| Formula | Symmetry | System | Method | Remark | Result |
|---|---|---|---|---|---|
| BaSrHg2Sb2 | P-3m1 | - | SOGGA | - | N(E) within ~0.2 eV of E_F 0.332 states/eV per atom |
| Sc₃TiSn₂N₂ | P3m1 | - | rev-vdW-DF2 | - | N(E) within ~0.2 eV of E_F 0.408 states/eV per atom |
| Mg₄Co₂NiZn | R3̄m | - | optB88-vdW+SOC | - | N(E) within ~0.2 eV of E_F 0.654 states/eV per atom; maximum local spin moment 0.608 μB; largest single-atom μ_orb (magnitude) 0.062 μB |
| HgSn4S2Te3 | I4/mmm | - | OFR2 | - | N(E) within ~0.2 eV of E_F 0.320 states/eV per atom |
| Rb2BaPtO4 | I-4m2 | - | GGA-PBEsol | doubtful: a missing or small moment may come from starting with too little spin, or none | N(E) within ~0.2 eV of E_F 1.357 states/eV per atom |
| Ta₃Ru₂ | R3̄m | - | HSE | - | N(E) within ~0.2 eV of E_F 0.655 states/eV per atom |
| LaTiAl2O6 | P-3m1 | on the lattice of LaLuAl2O6 | GGA-PBEsol | - | N(E) within ~0.2 eV of E_F 0.408 states/eV per atom; degree of spin polarisation around E_F 99.95 %; maximum local spin moment 0.899 μB |
| gray As | - | pressure: 1 GPa | HSE12s | - | N(E) within ~0.2 eV of E_F 0.044 states/eV per atom |